formula & symmetry & case & method & directionally averaged hole effective mass (harmonic mean) [mₑ] \\
\hline
orthorhombic SnGeO$_{4}$ & Pmn2$_{1}$, No. 31 & - & DFT-PBE & 1.509 \\
rocksalt potassium iodide & - & at 1.5 GPa & r2SCAN+D3(BJ) & 0.928 \\